[MACE-MPA-0 (machine-learned potential)] CoNi3Si8 in Pmmm, neutral B interstitial, 24-atom cell, from the pure elements: E_form = 3.02 eV
[PBE] ordered W0.5Mo0.5Si2 in C2/m, no. 12 (remark: without LO-TO splitting): highest optical phonon frequency at Γ = 426 cm⁻¹
[revPBE] L10 NiCu in P4/mmm, no. 123 (remark: doubtful): average DOS within approximately ±0.4 eV of the Fermi level = 1.111 states/eV per atom
[PBEsol] Sn2AuSb2(001) surface in C2/c, no. 15, 6.5 Å film: specific surface energy = 0.40 J/m²
[revPBE] FeSnAs in Pmn21, (100) surface, 4.5 Å film (remark: doubtful): specific surface energy = 0.92 J/m²
[optB88-vdW] TiZrBa2O6 in P4/mmm, no. 123 (remark: doubtful: it includes the strain energy of another functional's geometry): excess enthalpy over a mechanical mixture of Pm-3m BaTiO3 and Pm-3m BaZrO3 = 9.168 meV atom⁻¹
[HSE06@PBE] ZnBaPF(100) surface in P4/nmm, no. 129, 6.3 Å film: ionization energy = 4.24 eV
[r2SCAN] ordered W0.75Mo0.25(010) surface in Cmmm, no. 65, 4.4 Å film (remark: doubtful: it includes the strain energy of another functional's geometry): specific surface energy = 3.24 J/m²